DFT results

When a free-standing (0001) film of 6 cation layers cut from hexagonal (P-3m1) La2O3 (indexed on a 3.9 × 3.9 × 6.1 Å cell, 2×2 cell, bare, doped with 1 Sc for La per 53 Å² cell, dopants in the middle layers) is calculated with PBEsol on r2SCAN+rVV10 geometries (remark: not checked against measurements), the solution energy (taking up bixbyite Sc2O3 and giving off hexagonal La2O3) is 0.971 eV per Sc and the magnitude of the doping-induced change in the vacuum-level step is 0.43 eV.